Computed values

Calculations on Na2O7Te2 (Imma) with HSE06, on the structure from r²SCANh yield an ε_∞ (HSE06) of 3.30.

With HSE06, on the structure from r²SCAN+rVV10, we obtain for CaZnF4 (I41/a) an ε_∞ (HSE06) of 2.19.

Calculations on gadolinium aluminate perovskite with HSE06, on the structure from r²SCAN yield an ε_∞ (HSE06) of 3.93.